DFT results

Calculations on TiTaIr₂ (space group No. 6) (on the lattice of ZrTaIr2) with PBEsol+DMFT yield a largest lasting moment of a d shell in the paramagnet of 0.096 μB, a largest instantaneous moment of a d shell of 1.537 μB and a mass enhancement of the quasiparticles of 1.060. With PBEsol+DMFT, we obtain for TaTiN₂ (space group No. 26) a largest lasting moment of a d shell in the paramagnet of 0.057 μB, a largest instantaneous moment of a d shell of 1.393 μB and a mass enhancement of the quasiparticles of 1.049.